First-principles data

According to MACE-MPA-0+D3(BJ) (machine-learned potential), Ba2SiO4 (P21/m, No. 11) (-2.4% biaxial strain in the (100) plane) has a total energy per atom referenced to zero strain of 5.780 meV atom⁻¹ and an average in-plane normal stress (+ tensile, − compressive) of -2.183 GPa.
According to MACE-MPA-0 (machine-learned potential), CoPt6In (P4/mmm, No. 123) (-1% biaxial strain in the (001) plane) (remark: not the ground state) has a total energy per atom referenced to zero strain of 2.211 meV atom⁻¹ and an average in-plane normal stress (+ tensile, − compressive) of -2.337 GPa.
At the DFT-PBEsol level, Cs2InF5 (P4/mmm) (-0.75% biaxial strain in the (001) plane) shows a total energy per atom referenced to zero strain of 0.325 meV atom⁻¹ and an average in-plane normal stress (+ tensile, − compressive) of -0.250 GPa.
According to PET-MAD-S 1.6 (machine-learned potential), Cu2HgPbSe2Te2 (C2, No. 5) (-2% uniaxial strain along [001]) has a total energy per atom referenced to zero strain of 0.877 meV atom⁻¹ and a uniaxial stress (tension positive) of -0.455 GPa.